Relaxed structures from a DFT study of Au on Si's site next to Sb on Si's site in Si (Fd-3m)

They can include metastable forms and reference structures, such as a clean host or a free molecule. Learned potentials proposed many of the starting structures, and made any amorphous part.

A periodic cell (AuSbSi254, charge -1, net moment 1 μB), relaxed in DD-r2SCAN (8.5% exact exchange):
256
Lattice="-10.8755 10.8755 10.8755 10.8755 -10.8755 10.8755 10.8755 10.8755 -10.8755" pbc="T T T"
Si 14.951 6.796 -6.787
Si 12.186 9.372 -6.782
Si 6.797 9.513 -6.795
Si 9.508 12.218 -6.777
Si 10.893 10.828 -5.461
Si 10.87 5.433 -5.432
Si 13.563 8.11 -5.41
Si 8.154 8.15 -5.436
Si 5.438 10.878 -5.438
Si 8.15 13.589 -5.429
Si 4.077 4.078 -4.076
Si 14.951 4.076 -4.076
Si 6.793 6.796 -4.077
Si 4.078 9.519 -4.08
Si 9.51 9.519 -4.079
Si 6.791 12.234 -4.069
Si 4.076 14.953 -4.076
Si 12.239 6.757 -4.044
Si 10.875 2.715 -2.716
Si 8.157 5.437 -2.718
Si 13.591 5.409 -2.693
Si 5.437 8.161 -2.719
Si 10.874 8.151 -2.724
Si 2.719 10.877 -2.719
Si 8.152 10.871 -2.715
Si 5.435 13.595 -2.714
Si 2.722 16.312 -2.714
Si 9.518 1.359 -1.358
Si 14.951 1.357 -1.358
Si 6.802 4.078 -1.356
Si 17.664 4.083 -1.363
Si 4.08 6.804 -1.361
Si 9.518 6.799 -1.36
Si 1.361 9.518 -1.358
Si 6.794 9.519 -1.355
Si 4.076 12.236 -1.356
Si 1.36 14.952 -1.358
Si 1.366 20.371 -1.362
Si 12.235 4.06 -1.341
Si 4.068 17.677 -1.347
Si 2.784 2.84 -0.108
Si 5.426 -0.012 0.038
Si 10.874 -0.001 0.004
Si 16.31 -0.002 0.001
Si 8.161 2.717 0.003
Si 13.593 2.708 0.012
Si 19.016 2.724 -0.001
Si 10.877 5.438 0.001
Si 5.452 5.455 -0.001
Si 2.72 8.16 0.001
Si 8.162 8.164 -0.001
Si 0.01 10.876 0.012
Si 5.435 10.876 0.004
Si 2.72 13.596 0.004
Si 0.001 16.309 0.003
Si 4.114 -1.396 1.41
Si 9.513 -1.359 1.362
Si 14.952 -1.36 1.363
Sb 1.367 1.352 1.372
Si 6.801 1.368 1.366
Si 12.233 1.355 1.366
Si 17.665 1.36 1.361
Si 4.109 4.101 1.37
Si 9.52 4.083 1.361
Si 14.952 4.081 1.36
Si 1.358 6.804 1.361
Si 6.811 6.809 1.362
Si 12.238 6.801 1.357
Si 4.078 9.517 1.363
Si 9.523 9.522 1.356
Si 1.364 12.237 1.366
Si 6.8 12.236 1.357
Si 4.078 14.956 1.362
Si 1.35 17.669 1.366
Si 16.312 -2.721 2.72
Si 8.155 -0.001 2.723
Si 13.594 0.001 2.721
Si 19.027 0 2.716
Si 10.875 2.719 2.721
Si 16.31 2.723 2.721
Si 5.5 2.77 2.737
Si 2.718 5.442 2.716
Si 13.594 5.441 2.72
Si 8.19 5.47 2.722
Si -0.005 8.159 2.721
Si 5.439 8.157 2.72
Si 10.889 8.171 2.717
Si 2.717 10.875 2.721
Si 8.159 10.876 2.717
Si -0.001 13.594 2.721
Si 5.439 13.595 2.716
Si 2.719 16.314 2.723
Si -0.052 18.969 2.737
Si -0.119 2.837 2.784
Au 2.847 -0.129 2.977
Si 9.517 -4.08 4.078
Si 6.798 -1.357 4.088
Si 12.232 -1.355 4.072
Si 4.222 1.408 4.094
Si 9.515 1.362 4.08
Si 14.953 1.361 4.08
Si -4.081 4.08 4.083
Si 1.376 4.086 4.098
Si 6.842 4.124 4.078
Si 12.236 4.078 4.077
Si -1.362 6.799 4.083
Si 4.081 6.797 4.08
Si 9.539 6.819 4.079
Si -4.082 9.517 4.081
Si 1.357 9.516 4.08
Si 6.798 9.517 4.077
Si -1.36 12.233 4.077
Si 4.073 12.237 4.072
Si 1.356 14.955 4.08
Si -1.405 17.627 4.078
Si 10.877 -5.436 5.434
Si 8.16 -2.717 5.437
Si 13.595 -2.706 5.425
Si 10.875 0.001 5.437
Si 2.766 2.701 5.414
Si 8.161 2.724 5.444
Si 13.594 2.72 5.439
Si -5.44 5.44 5.443
Si 0.004 5.444 5.446
Si 5.444 5.44 5.44
Si 10.88 5.438 5.437
Si -2.722 8.158 5.443
Si 2.716 8.155 5.438
Si 8.16 8.159 5.438
Si -5.44 10.874 5.443
Si -0.001 10.875 5.439
Si 5.424 10.874 5.425
Si -2.72 13.589 5.437
Si 2.717 13.595 5.437
Si 8.154 13.593 5.434
Si 5.435 16.31 5.437
Si 5.483 0.03 5.465
Si 9.512 -6.794 6.793
Si 6.794 -4.075 6.793
Si 12.234 -4.056 6.776
Si 4.073 -1.355 6.763
Si 9.518 -1.358 6.8
Si 1.376 1.343 6.755
Si 6.836 1.354 6.832
Si 12.235 1.359 6.797
Si -1.357 4.075 6.797
Si 4.075 4.083 6.797
Si 9.522 4.079 6.798
Si -4.082 6.8 6.806
Si 1.359 6.802 6.806
Si 6.798 6.801 6.799
Si 12.238 6.791 6.796
Si -6.798 9.516 6.807
Si -1.36 9.518 6.8
Si 4.075 9.516 6.795
Si 9.516 9.516 6.799
Si -4.073 12.231 6.796
Si 1.359 12.235 6.797
Si 6.775 12.235 6.776
Si -1.361 14.948 6.798
Si 13.595 -5.403 8.125
Si 5.426 -2.708 8.139
Si 2.723 -0.004 8.139
Si 0.016 2.702 8.13
Si 8.121 10.875 8.125
Si 8.152 -5.434 8.154
Si 10.877 -2.713 8.155
Si 8.184 0.003 8.183
Si 5.442 2.719 8.151
Si 10.879 2.718 8.159
Si -2.718 5.436 8.158
Si 2.723 5.442 8.161
Si 8.157 5.436 8.157
Si 10.877 8.146 8.153
Si -5.441 8.159 8.172
Si -0.002 8.159 8.162
Si 5.433 8.156 8.156
Si -8.16 10.879 8.164
Si -2.718 10.872 8.162
Si 2.717 10.874 8.157
Si -5.428 13.592 8.153
Si 5.432 13.592 8.155
Si 12.225 -6.743 9.469
Si 4.076 -4.075 9.508
Si 9.51 -4.07 9.512
Si 1.36 -1.358 9.504
Si 6.793 -1.358 9.508
Si -1.354 1.36 9.504
Si 4.077 1.358 9.504
Si 9.534 1.359 9.534
Si -4.08 4.081 9.519
Si 1.358 4.072 9.504
Si 6.795 4.076 9.516
Si -1.362 6.799 9.519
Si 4.075 6.8 9.521
Si 9.515 6.792 9.519
Si -4.083 9.526 9.528
Si 1.358 9.518 9.52
Si 6.79 9.514 9.515
Si -6.777 12.228 9.514
Si 9.461 12.244 9.469
Si 10.754 10.81 10.768
Si 5.43 -5.43 10.873
Si 10.87 -5.422 10.874
Si 2.717 -2.716 10.868
Si 8.148 -2.712 10.873
Si 0.003 0.001 10.867
Si 5.434 0.001 10.868
Si -2.713 2.717 10.869
Si 2.717 2.715 10.867
Si 8.156 2.716 10.876
Si -5.437 5.442 10.881
Si 0.001 5.431 10.869
Si 5.43 5.432 10.875
Si 8.139 8.142 10.875
Si -8.145 8.168 10.913
Si -2.724 8.155 10.881
Si 2.718 8.158 10.879
Si 9.461 -6.742 12.226
Si 6.773 -4.054 12.234
Si 4.07 -1.351 12.23
Si 9.513 -1.358 12.235
Si 1.361 1.357 12.23
Si 6.793 1.356 12.232
Si -1.348 4.066 12.233
Si 4.071 4.071 12.232
Si 9.511 4.074 12.236
Si -4.057 6.776 12.247
Si 1.358 6.793 12.232
Si 6.784 6.783 12.237
Si 9.493 9.484 12.245
Si 8.119 -5.401 13.598
Si 5.421 -2.703 13.596
Si 2.716 0.003 13.593
Si 8.153 0 13.595
Si 0.007 2.711 13.593
Si 5.423 2.704 13.592
Si -2.701 5.419 13.594
Si 2.718 5.435 13.592
Si 8.124 5.404 13.597
Si -5.411 8.129 13.602
Si -0.001 8.154 13.591
Si 4.077 -4.076 14.957
Si 1.366 -1.354 14.956
Si -1.358 1.358 14.954
Si 4.072 1.352 14.956
Si -4.077 4.076 14.954
Si 1.36 4.076 14.954
Si 6.775 4.054 14.955
Si 4.076 6.795 14.953
Si 2.72 -2.717 16.319
Si 0 0 16.315
Si 2.719 2.718 16.315
Si 5.435 5.434 16.313
Si 1.359 1.36 17.674
Si -0.004 2.722 19.026

A periodic cell (AuSbSi254, charge +1, net moment 1 μB), relaxed in r2SCAN:
256
Lattice="-10.8885 10.8885 10.8885 10.8885 -10.8885 10.8885 10.8885 10.8885 -10.8885" pbc="T T T"
Si 12.231 9.379 -6.772
Si 9.497 12.246 -6.792
Si 13.624 8.111 -5.414
Si 8.161 8.164 -5.45
Si 8.146 13.616 -5.429
Si 4.081 4.082 -4.08
Si 6.802 6.803 -4.082
Si 12.246 6.769 -4.058
Si 9.536 9.521 -4.103
Si 6.793 12.249 -4.076
Si 4.081 14.98 -4.072
Si 5.453 2.722 -2.722
Si 8.168 5.446 -2.725
Si 13.612 5.423 -2.706
Si 5.446 8.172 -2.726
Si 10.893 8.165 -2.73
Si 2.722 10.89 -2.722
Si 8.174 10.891 -2.735
Si 5.437 13.612 -2.714
Si 2.717 16.342 -2.705
Si 9.532 1.36 -1.359
Si 14.966 1.358 -1.36
Si 6.809 4.084 -1.358
Si 12.248 4.071 -1.351
Si 17.677 4.091 -1.368
Si 4.084 6.815 -1.364
Si 9.529 6.807 -1.364
Si 14.966 6.807 -1.363
Si 1.363 9.531 -1.36
Si 6.812 9.528 -1.369
Si 4.081 12.247 -1.358
Si 1.36 14.966 -1.359
Si 6.805 14.969 -1.36
Si 1.368 20.405 -1.361
Si 2.791 2.863 -0.122
Si 10.892 0 0.002
Si 8.179 2.728 -0.002
Si 13.61 2.717 0.006
Si 19.026 2.731 -0.003
Si 10.893 5.448 -0.003
Si 5.462 5.467 -0.005
Si 16.322 5.452 0
Si 2.725 8.173 -0.001
Si 8.175 8.175 -0.005
Si 0.003 10.887 0.006
Si 5.449 10.889 -0.004
Si 2.72 13.606 0.002
Si 5.446 16.328 0.01
Si 5.427 0.008 0.055
Sb 1.282 1.437 1.349
Si 9.535 -1.363 1.362
Si 6.83 1.366 1.367
Si 12.25 1.361 1.363
Si 17.676 1.365 1.36
Si 4.104 4.118 1.367
Si 9.535 4.089 1.361
Si 14.966 4.087 1.362
Si 1.355 6.821 1.36
Si 6.818 6.82 1.361
Si 12.25 6.809 1.36
Si 4.087 9.529 1.36
Si 9.533 9.532 1.359
Si 1.359 12.248 1.363
Si 6.81 12.246 1.358
Si 4.084 14.962 1.362
Si 1.354 17.669 1.368
Si 8.181 -0.004 2.728
Si 13.61 0.003 2.72
Si 19.035 0.003 2.717
Si 10.893 2.725 2.722
Si 16.323 2.729 2.726
Si 5.486 2.754 2.711
Si 13.608 5.449 2.724
Si 2.717 5.462 2.717
Si 8.185 5.462 2.717
Si -0.008 8.174 2.726
Si 5.447 8.171 2.721
Si 10.894 8.173 2.72
Si 2.718 10.887 2.72
Si 8.169 10.887 2.721
Si -0.005 13.605 2.722
Si 5.447 13.604 2.72
Si 2.724 16.317 2.728
Si -0.034 19.012 2.711
Si -0.177 2.897 2.804
Au 2.802 -0.083 2.85
Si 6.841 -1.375 4.097
Si 12.25 -1.355 4.075
Si 17.685 -1.363 4.083
Si 4.231 1.376 4.115
Si 9.536 1.364 4.084
Si 14.968 1.365 4.087
Si 1.363 4.112 4.096
Si 6.834 4.11 4.088
Si 12.252 4.086 4.084
Si 17.682 4.091 4.086
Si -1.371 6.815 4.086
Si 4.084 6.812 4.083
Si 9.539 6.816 4.086
Si 1.355 9.529 4.086
Si 6.807 9.529 4.083
Si -1.365 12.246 4.084
Si 4.076 12.248 4.075
Si 1.356 14.962 4.084
Si 6.812 14.959 4.082
Si -1.39 17.664 4.088
Si 4.095 17.657 4.097
Si 13.612 -2.71 5.431
Si 0.027 -0.006 5.405
Si 10.893 0.001 5.444
Si 16.328 0.002 5.444
Si 2.726 2.691 5.403
Si 8.174 2.723 5.444
Si 5.445 5.448 5.438
Si 10.891 5.444 5.444
Si 2.718 8.169 5.444
Si 8.168 8.166 5.444
Si -5.448 10.889 5.449
Si 5.43 10.885 5.43
Si 10.888 10.885 5.446
Si -2.724 13.607 5.444
Si 2.719 13.604 5.444
Si 8.167 13.602 5.442
Si -5.446 16.33 5.444
Si -0.003 16.324 5.444
Si 8.189 -2.735 5.455
Si 5.499 -0.016 5.475
Si 13.608 2.729 5.451
Si -5.453 5.451 5.453
Si -0.007 5.462 5.459
Si -2.731 8.173 5.453
Si -0.008 10.889 5.45
Si 5.455 16.309 5.455
Si 6.807 -4.086 6.805
Si 12.247 -4.06 6.783
Si 4.087 -1.366 6.801
Si 9.538 -1.359 6.809
Si 14.97 -1.359 6.803
Si 1.372 1.348 6.787
Si 6.84 1.362 6.831
Si 12.251 1.362 6.806
Si -1.363 4.083 6.806
Si 4.088 4.071 6.785
Si 9.532 4.085 6.807
Si -4.088 6.809 6.815
Si 1.36 6.815 6.812
Si 6.805 6.807 6.806
Si 12.251 6.803 6.807
Si -6.808 9.529 6.812
Si -1.37 9.528 6.816
Si 4.079 9.528 6.803
Si 9.526 9.528 6.809
Si -4.082 12.247 6.807
Si 1.359 12.246 6.806
Si 6.78 12.25 6.783
Si -1.364 14.965 6.807
Si 4.079 14.96 6.809
Si 13.613 -5.405 8.133
Si 8.125 10.884 8.132
Si 8.164 -5.444 8.167
Si 5.445 -2.724 8.164
Si 10.894 -2.716 8.166
Si 2.726 -0.006 8.16
Si 8.187 -0.004 8.183
Si 0.005 2.715 8.151
Si 5.443 2.716 8.158
Si 10.889 2.72 8.166
Si -2.725 5.446 8.171
Si 2.718 5.434 8.153
Si 8.163 5.441 8.164
Si -5.453 8.173 8.183
Si -0.003 8.171 8.174
Si 5.437 8.163 8.162
Si 10.887 8.156 8.166
Si -2.732 10.892 8.183
Si 2.719 10.886 8.166
Si 0.001 13.608 8.166
Si 5.437 13.604 8.166
Si 12.228 -6.741 9.474
Si 9.518 -4.068 9.521
Si 1.36 -1.361 9.522
Si 6.802 -1.357 9.525
Si -1.356 1.359 9.518
Si 4.081 1.36 9.522
Si 9.538 1.362 9.538
Si 1.361 4.077 9.518
Si 6.802 4.08 9.524
Si -1.36 6.804 9.529
Si 4.081 6.796 9.519
Si 9.524 6.8 9.53
Si 1.362 9.528 9.53
Si 6.794 9.525 9.524
Si -6.796 12.241 9.527
Si 9.461 12.27 9.473
Si -6.805 6.817 9.554
Si -4.095 9.525 9.553
Si 10.744 10.818 10.766
Si 10.877 -5.418 10.885
Si 2.719 -2.719 10.885
Si 8.157 -2.713 10.889
Si 0.002 0.001 10.883
Si 5.44 0.001 10.885
Si -2.718 2.718 10.884
Si 2.719 2.718 10.883
Si 8.161 2.716 10.886
Si 0.002 5.438 10.884
Si 5.434 5.434 10.884
Si 10.881 5.431 10.886
Si 8.142 8.147 10.883
Si -8.176 8.184 10.945
Si -2.719 8.163 10.898
Si 2.72 8.159 10.884
Si 5.436 10.884 10.888
Si 9.44 -6.719 12.228
Si 6.768 -4.047 12.246
Si 4.07 -1.349 12.246
Si 1.362 1.358 12.246
Si 6.8 1.359 12.249
Si -1.344 4.064 12.245
Si 4.077 4.076 12.248
Si 9.52 4.074 12.25
Si 1.363 6.799 12.246
Si 6.789 6.791 12.249
Si 4.079 9.522 12.248
Si 9.521 -1.357 12.25
Si -4.038 6.759 12.25
Si -6.708 9.432 12.332
Si 9.491 9.504 12.256
Si 8.109 -5.389 13.617
Si 5.42 -2.7 13.614
Si 2.716 0.004 13.611
Si 8.16 0.001 13.612
Si 0.009 2.712 13.612
Si 5.436 2.715 13.609
Si -2.693 5.413 13.617
Si 2.722 5.44 13.609
Si 8.147 5.424 13.606
Si -5.371 8.092 13.649
Si 0.005 8.162 13.608
Si 5.438 8.161 13.61
Si 4.078 -4.078 14.975
Si 1.363 -1.359 14.974
Si 6.799 -1.358 14.975
Si -1.358 1.356 14.971
Si 4.08 1.357 14.974
Si 1.364 4.079 14.971
Si 6.793 4.07 14.975
Si -1.349 6.797 14.97
Si 4.08 6.802 14.972
Si 2.72 -2.72 16.338
Si 2.724 2.721 16.334
Si 0.007 5.442 16.331
Si 1.358 1.363 17.692
Si -1.367 4.087 17.687
Si -0.007 2.727 19.043
Si 2.716 0.004 19.057

A periodic cell (AuSbSi254), relaxed in r2SCAN:
256
Lattice="-10.8885 10.8885 10.8885 10.8885 -10.8885 10.8885 10.8885 10.8885 -10.8885" pbc="T T T"
Si 12.187 9.333 -6.85
Si 9.501 12.242 -6.79
Si 10.922 10.851 -5.51
Si 13.59 8.116 -5.44
Si 8.156 8.157 -5.447
Si 8.148 13.612 -5.432
Si 4.08 4.079 -4.072
Si 6.798 6.802 -4.08
Si 12.249 6.769 -4.064
Si 9.538 9.524 -4.111
Si 6.794 12.25 -4.075
Si 4.08 14.982 -4.068
Si 5.45 2.718 -2.712
Si 8.167 5.445 -2.723
Si 13.609 5.422 -2.707
Si 5.444 8.173 -2.725
Si 10.891 8.164 -2.736
Si 2.723 10.89 -2.722
Si 8.175 10.886 -2.739
Si 5.439 13.613 -2.714
Si 2.721 16.344 -2.698
Si 9.534 1.361 -1.358
Si 14.967 1.359 -1.358
Si 6.811 4.086 -1.356
Si 12.25 4.071 -1.35
Si 17.679 4.091 -1.366
Si 4.085 6.818 -1.362
Si 9.53 6.81 -1.367
Si 1.363 9.532 -1.358
Si 6.813 9.531 -1.369
Si 4.081 12.248 -1.357
Si 1.361 14.964 -1.358
Si 4.095 1.351 -1.343
Si 1.37 20.403 -1.343
Si 2.788 2.846 -0.087
Si 10.892 0 0.005
Si 16.324 -0.003 0.002
Si 8.183 2.729 -0.001
Si 13.61 2.717 0.008
Si 19.028 2.732 0.001
Si 5.465 5.473 -0.005
Si 10.895 5.45 -0.004
Si 2.724 8.174 0.002
Si 8.177 8.178 -0.006
Si 0.004 10.889 0.008
Si 5.45 10.889 -0.003
Si 2.722 13.607 0.005
Si 5.42 0.002 0.081
Si 9.534 -1.362 1.365
Sb 1.315 1.406 1.412
Si 6.833 1.379 1.37
Si 12.25 1.361 1.367
Si 17.677 1.366 1.363
Si 4.117 4.126 1.37
Si 9.54 4.095 1.362
Si 14.967 4.092 1.36
Si 1.356 6.822 1.363
Si 6.824 6.826 1.362
Si 12.254 6.814 1.357
Si 4.088 9.531 1.362
Si 9.538 9.536 1.356
Si 1.361 12.248 1.367
Si 6.814 12.248 1.356
Si 4.084 14.965 1.365
Si 1.342 17.666 1.37
Si 4.149 -1.427 1.486
Si 8.179 0 2.728
Si 13.61 0.002 2.723
Si 19.036 0.002 2.718
Si 10.894 2.728 2.724
Si 16.323 2.733 2.725
Si 5.545 2.816 2.718
Si 2.72 5.462 2.718
Si 8.213 5.49 2.721
Si 13.61 5.453 2.723
Si -0.011 8.175 2.725
Si 5.45 8.173 2.723
Si 10.907 8.186 2.72
Si 2.719 10.888 2.723
Si 8.173 10.889 2.72
Si -0.007 13.604 2.724
Si 5.45 13.605 2.719
Si 2.722 16.319 2.728
Si -0.094 18.954 2.718
Si -0.171 2.892 2.805
Au 2.825 -0.103 2.972
Si 4.277 1.424 4.039
Si 6.835 -1.368 4.098
Si 12.25 -1.358 4.077
Si 17.685 -1.365 4.084
Si 9.536 1.367 4.086
Si 14.968 1.368 4.087
Si 1.368 4.109 4.099
Si 12.253 4.09 4.085
Si 6.872 4.15 4.089
Si -1.371 6.816 4.089
Si 4.086 6.814 4.084
Si 9.559 6.836 4.088
Si 1.354 9.531 4.087
Si 6.811 9.531 4.085
Si -1.368 12.245 4.085
Si 4.08 12.249 4.077
Si 1.354 14.963 4.086
Si 6.813 14.96 4.084
Si -1.429 17.626 4.089
Si 4.089 17.664 4.098
Si 13.611 -2.713 5.434
Si 5.494 0.02 5.449
Si 10.893 0.001 5.443
Si 16.329 0.004 5.444
Si 2.759 2.688 5.378
Si 8.179 2.731 5.447
Si 5.453 5.454 5.442
Si 10.896 5.451 5.448
Si 2.718 8.17 5.444
Si 8.174 8.172 5.449
Si 5.435 10.887 5.434
Si -2.729 13.602 5.448
Si 2.72 13.605 5.443
Si 8.17 13.604 5.446
Si -5.451 16.325 5.449
Si -0.009 16.319 5.447
Si 8.186 -2.73 5.451
Si 13.61 2.731 5.452
Si -5.451 5.453 5.456
Si -0.002 5.462 5.457
Si -2.732 8.173 5.456
Si -5.45 10.888 5.455
Si -0.009 10.889 5.452
Si 5.451 16.312 5.451
Si 1.382 1.34 6.747
Si 9.525 -6.803 6.806
Si 6.805 -4.084 6.801
Si 12.249 -4.065 6.79
Si 4.076 -1.355 6.758
Si 9.537 -1.359 6.809
Si 14.97 -1.358 6.803
Si 6.841 1.361 6.825
Si 12.251 1.362 6.805
Si -1.361 4.083 6.803
Si 4.086 4.072 6.777
Si 9.537 4.087 6.808
Si -4.091 6.812 6.823
Si 1.36 6.816 6.813
Si 6.808 6.812 6.808
Si 12.254 6.806 6.814
Si -6.808 9.53 6.823
Si -1.372 9.53 6.82
Si 4.079 9.529 6.803
Si 9.531 9.53 6.816
Si -4.084 12.245 6.814
Si 1.36 12.247 6.805
Si 6.786 12.249 6.79
Si -1.366 14.962 6.808
Si 4.08 14.962 6.809
Si 13.611 -5.412 8.145
Si 5.433 -2.711 8.14
Si 2.727 -0.005 8.14
Si 0.017 2.705 8.128
Si 2.724 5.435 8.15
Si 8.134 10.887 8.145
Si 10.885 -8.163 8.168
Si 8.163 -5.441 8.167
Si 10.893 -2.716 8.167
Si 8.188 0.001 8.181
Si 5.446 2.719 8.152
Si 10.892 2.72 8.168
Si -2.723 5.444 8.17
Si 8.165 5.443 8.165
Si -5.453 8.174 8.196
Si -0.003 8.171 8.175
Si 5.437 8.166 8.164
Si 10.891 8.16 8.177
Si -8.171 10.892 8.185
Si -2.735 10.889 8.19
Si 2.72 10.887 8.167
Si 0.002 13.607 8.168
Si 5.437 13.605 8.167
Si 12.235 -6.752 9.494
Si 4.079 -4.075 9.513
Si 9.518 -4.069 9.523
Si 1.362 -1.358 9.509
Si 6.797 -1.357 9.513
Si -1.351 1.36 9.506
Si 4.08 1.359 9.509
Si 9.539 1.36 9.538
Si -4.084 4.083 9.531
Si 1.362 4.072 9.506
Si 6.8 4.08 9.522
Si -1.361 6.805 9.531
Si 4.079 6.797 9.519
Si 9.524 6.799 9.533
Si 1.362 9.529 9.532
Si 6.792 9.525 9.526
Si 9.473 12.263 9.494
Si -6.813 6.823 9.567
Si -4.101 9.534 9.568
Si 10.764 10.822 10.801
Si 5.433 -5.431 10.883
Si 10.878 -5.418 10.89
Si 2.72 -2.716 10.877
Si 8.152 -2.711 10.883
Si 0.005 0.003 10.875
Si 5.437 0.001 10.877
Si -2.712 2.717 10.878
Si 2.719 2.716 10.875
Si 8.16 2.715 10.885
Si -5.442 5.442 10.9
Si 0.004 5.434 10.878
Si 5.432 5.433 10.883
Si 10.881 5.426 10.887
Si 8.137 8.145 10.884
Si -2.721 8.163 10.9
Si 2.721 8.16 10.885
Si -8.169 8.19 10.97
Si 9.443 -6.721 12.234
Si 6.767 -4.046 12.246
Si 9.518 -1.357 12.248
Si 4.069 -1.348 12.242
Si 1.363 1.359 12.242
Si 6.796 1.356 12.245
Si -1.343 4.065 12.244
Si 4.074 4.072 12.244
Si 1.362 6.796 12.244
Si 9.515 4.07 12.251
Si -4.044 6.765 12.257
Si 6.784 6.786 12.251
Si 4.079 9.522 12.251
Si 9.484 9.493 12.258
Si 8.11 -5.388 13.617
Si 5.419 -2.698 13.614
Si 2.717 0.005 13.61
Si 8.157 0 13.612
Si 0.01 2.712 13.611
Si 5.424 2.703 13.608
Si -2.693 5.414 13.616
Si 2.721 5.437 13.609
Si 8.12 5.397 13.609
Si -5.379 8.1 13.649
Si 0.005 8.16 13.608
Si 5.437 8.16 13.612
Si 6.794 -6.796 14.978
Si 4.079 -4.075 14.977
Si 1.369 -1.353 14.977
Si 6.797 -1.357 14.977
Si -1.355 1.357 14.974
Si 4.074 1.352 14.977
Si 1.364 4.077 14.974
Si 6.774 4.051 14.976
Si -1.35 6.797 14.972
Si 4.079 6.799 14.973
Si 2.722 -2.717 16.344
Si 0.002 -0.001 16.34
Si 2.722 2.719 16.34
Si 0.006 5.44 16.334
Si 1.36 1.362 17.703
